DFT results

compound  case  theory  remark  result
an SnS-type monolayer of SnTe  at +2% strain along the armchair axis with the other axis held, uniform polarization reversal at fixed lattice, at the transition state  r2SCAN+rVV10  not checked against measurements  min. Sn-Te bond length (Sn CN 5) 2.89 Å; largest Sn-Te separation within the 5-atom coordination shell of Sn 3.40 Å
interstitial hydrogen near the interface between amorphous Al2O3 and the underlying amorphous InGaZn4O7  2.1 Å from interface 2 in a-InGaZn4O7, bonded to 1 O for q = +1 and to 1 O for q = -1  HSE06  one site in one model; one charge is only metastable; the glass itself may hold the carrier; includes a wider rearrangement of the stack; the H stays a proton, with its electrons on the stack's own atoms; not converged with the cell's size; its depth differs with its charge; this method missed its lab check; includes rebonding  total mass-weighted displacement, +1/-1 17.2 amu^½ Å
Ir(111)-(2×2) with 0.25 ML of O in fcc sites  S atom (bonded to H and C, and to Ir of the surface) of intact adsorbed EtSH, areal coverage of 0.98 per square nanometer  r2SCAN ΔSCF on r2SCAN+rVV10 geometries  not checked against measurements  core-level S 2p3/2 binding-energy shift (relative to S bonded to H and C in gaseous EtSH, after adding the adsorbate-free surface's work function) 0.02 eV; initial-state part of the S 2p3/2 shift (relative to S bonded to H and C in gaseous EtSH, after adding the adsorbate-free surface's work function) 2.96 eV; final-state (screening) part of the S 2p3/2 shift (relative to S bonded to H and C in gaseous EtSH, after adding the adsorbate-free surface's work function) -2.94 eV
the gas-phase dissociation SbCl2(OMe) → SbCl(OMe) + Cl  -  B2GP-PLYP-D3(BJ)//ωB97X-D3(BJ)  not checked against measurements  BDE(0 K) 3.53 eV
electron-attachment-induced dissociation of gaseous IrCl into Cl⁻ and a neutral iridium atom  -  ωB97M-V//ωB97X-D3(BJ)  not checked against measurements  thermodynamic threshold (T = 0 K) 0.02 eV
amorphous InGaZnO_x (In/Ga/Zn molar ratio 2/1/2)  O atom (bonded to 2 In and 1 Ga at 1.88 to 2.12 Å), melt-quench model no. 2, without defects  r²SCAN  such values missed their lab check; a learned potential made the glass  ¹⁷O quadrupolar coupling constant C_Q 5.21 MHz; quadrupole asymmetry parameter η 0.52
Pca2₁ ZrO2 with 12.5% Sb on cation sites, compensated by vacancies on 3.12% of O sites  0 GPa, Zr28Sb4O62 quasirandom supercell, single configuration  r2SCAN+rVV10  not checked against measurements; uncertain, as one strain is very soft  bulk modulus K (VRH) 164 GPa; shear modulus (Voigt–Reuss–Hill average) 79 GPa
Si0.5Ge0.5(100) 2×1 with a single F bonded to each dimer atom  etch step (*Ge)SiF3 + H(g) → *Ge• + SiHF3(g) (H• breaking the last Si-Ge back bond, from the Si side; once the site has reacted with 2 F2), initial Si site coordination: 3 F at 1.56/1.59/1.59 Å + 1 Ge at 2.36 Å, A_cell = 1.22 nm²  r2SCAN+rVV10  this method missed its lab check on barriers; no saddle was found; one random arrangement of the alloy; semilocal DFT tends to lower or remove radicals' barriers; the barrier from the intact adsorbed state is unknown  barrier height measured from the initial state of the reaction path 0.00 eV
2-atom Cu nanocluster on the clean (10-10) face of wurtzite-type ZnO  putative global minimum, unreacted with the surface  rev-vdW-DF2  the same calculation in r2SCAN+rVV10 missed its lab check  Eb/n relative to isolated adatoms (positive = attractive) 0.59 eV; detachment energy of one atom to an isolated adatom 1.17 eV; excess energy per atom relative to the bulk metal 1.22 eV; energy released per atom on forming the adsorbed cluster from free gas-phase atoms (positive if exothermic) 2.38 eV
amorphous HfO2 with 6.7 OH/nm²  bis(ethylcyclopentadienyl)ruthenium adsorbed on a full inhibitor layer of acetylacetone (enol) (bound by Hacac + OH* → C5H7O2* + H2O; 3.3 per nm²), surface cell area 1.19 nm²  optB88-vdW//r2SCAN+rVV10  not checked against measurements; crowded by its periodic images; one patch of a glass that a learned potential made  energy change on adsorption of the intact molecule (negative if bound) -1.05 eV
CuAu-I AlGaAs2  Ru atom occupying an Al lattice site, alloy with ordered site occupancies  DD-RSH-CAM  -  dNN(Ru–As) at q = +1 2.35 Å; off-center displacement of Ru (charge state +1) 0.04 Å; dNN(Ru–As) at q = 0 2.37 Å; off-center displacement of Ru (charge state 0) 0.09 Å; dNN(Ru–As) at q = -1 2.39 Å; off-center displacement of Ru (charge state -1) 0.03 Å
nitrogen at the symmetric [1-10] tilt boundary Σ3 (112) of fcc rhodium  with 1.41 solute atoms per square nanometre  PBEsol  the same calculation in r2SCAN missed its lab check  impurity segregation energy at its preferred segregation site, relative to its preferred site in bulk rhodium (negative if bound) -0.74 eV